## Si vacancy in the terminating Si layer of C49 TiSi₂(021), surface atoms repositioned to the most stable arrangement identified in the cell of the ideal termination
GGA-PBEsol results
remark: not checked against measurements; its lowest form is 2 × Si vacancy plus Si adatom; may depend on the cell's size; uses lower magnetic states in which it wasn't relaxed
effective formation energy (against the bulk, stoichiometric crystal at 300 °C): 0.18 eV

## silicon vacancy on the silicon-terminated (001) face of PdSi in the MnP structure, non-reconstructed surface, lowest-γ termination
GGA-PBEsol results
remark: not checked against measurements; its lowest form is 2 × Si vacancy plus Si adatom; a lower form of the defect may exist; may depend on the cell's size; may not be converged with the cell's size; this ideal face wouldn't be stable in equilibrium
effective formation energy (against the bulk, stoichiometric crystal at 300 °C): -1.59 eV

## single Si adatom on C11b MoSi₂(110) with mixed Mo/Si termination, bulk-truncated surface
GGA-PBEsol results
remark: not checked against measurements; this ideal face wouldn't be stable in equilibrium; may not be converged with the cell's size
effective formation energy (against the bulk, stoichiometric crystal at 300 °C): -0.12 eV

## the Si vacancy on Si/W-terminated C11b WSi2(110), ideal cut
r²SCAN results
remark: not checked against measurements; this ideal face wouldn't be stable in equilibrium; may not be converged with the cell's size
effective formation energy (against the bulk, stoichiometric crystal at 300 °C): 1.36 eV